CaGa2S4 (I4/m) by PET-MAD-S 1.6 (machine-learned potential) -> G_VRH 19.91 GPa, Hill-averaged Young's modulus 48.66 GPa, elastic tensor component C11 54.47 GPa, elastic tensor component C12 11.73 GPa, elastic tensor component C13 9.25 GPa, elastic tensor component C33 101.4 GPa
Ta4MoSe10 (R3m) by rVV10 -> average DOS within approximately ±0.4 eV of the Fermi level 0.560 states/eV per atom
Ca3Cu3Ga6Sn2Si (C2), at 3 GPa by r2SCAN -> lattice parameter a 5.854 Å, b-axis length 10.82 Å, cell parameter along the c axis 9.345 Å, ρ_calc 5.861 g/cc, avg. NN distance rNN 2.606 Å, shortest Ga–neighbor distance in the first coordination shell 2.420 Å
BaAgNiAl₅ (C2/m), under uniaxial strain of +1.5% in the [010] direction, other dimensions fixed by r2SCAN -> avg. NN distance rNN 2.573 Å, shortest Ni–neighbor distance in the first coordination shell 2.320 Å, maximum distance from Ni to its first-shell neighbors 2.514 Å
Pt₃Ni₃GeSi₂ (I4̄m2), external pressure of 2 GPa by r2SCAN -> volume per atom 14.2 Å³/atom
GaAl3As4 (R3m), -1% biaxial strain in the (0001) plane by WC -> volume per atom 22.9 Å³/atom
CCl₃F₃Ge (C2/m), +1% [100] uniaxial strain by HSE06+D3 -> maximum distance from F to its first-shell neighbors 1.345 Å
Mg₃STe₂ (Imm2) by LDA -> calculated energy band gap 1.78 eV